Calculated properties

Within DD-PBE0 on HSE06 geometries, Sc_Ga-Zn_Ga in wurtzite gallium mononitride (No. 186) (charge 0, spin 1/2, about Cs symmetry, nucleus: Ga with 4 N at 1.93 to 1.96 Å, 1.95 Å from the atom with the most spin) (remark: the isotropic part lacks core polarization) is found to have a ⁶⁹Ga isotropic hyperfine coupling of -78.7 MHz and a Ga-69 dipolar hyperfine constant A_dip (A∥ = A_iso + 2A_dip) of 1.27 MHz.